First-principles data

At the the study of a defect in HSE06 (on r²SCAN's structures) level, interstitial H in wurtzite BAs in P63mc shows a donor ionisation energy E$_{C}$ − E$_{D}$ calculated with HSE06 of 1.41 eV, a defect acceptor charge transition level (CTL) relative to E$_{V}$ from the HSE06 hybrid functional of 0.61 eV and a HSE06 trap depth of the deepest defect level, relative to the nearest band edge of 0.61 eV.
At the the study of a defect in HSE06 (on r²SCAN+rVV10's structures) level, interstitial H in AgTe3I in Pmna shows a donor ionisation energy E$_{C}$ − E$_{D}$ calculated with HSE06 of 0.92 eV, a defect acceptor charge transition level (CTL) relative to E$_{V}$ from the HSE06 hybrid functional of 1.01 eV and a HSE06 trap depth of the deepest defect level, relative to the nearest band edge of 0.64 eV.
At the the study of a defect in HSE06 (on r²SCAN's structures) level, Mn$_{Mg}$ in orthorhombic MgGeN$_{2}$ shows a donor ionisation energy E$_{C}$ − E$_{D}$ calculated with HSE06 of 3.16 eV and a HSE06 trap depth of the deepest defect level, relative to the nearest band edge of 0.98 eV.
At the the study of a defect in HSE06 (on r²SCAN+rVV10's structures) level, interstitial H in In2ZrI6 in P21/c shows a donor ionisation energy E$_{C}$ − E$_{D}$ calculated with HSE06 of 1.03 eV, a defect acceptor charge transition level (CTL) relative to E$_{V}$ from the HSE06 hybrid functional of 0.83 eV and a HSE06 trap depth of the deepest defect level, relative to the nearest band edge of 0.83 eV.
At the a hydrogen-like model (on r²SCAN's band mass) level, Vac$_{P}$ in Ca$_{3}$AlP$_{3}$ in Pnma, orthorhombic (remark: a hydrogen-like estimate) shows a donor ionisation energy E$_{C}$ − E$_{D}$ calculated with HSE06 of 0.02 eV.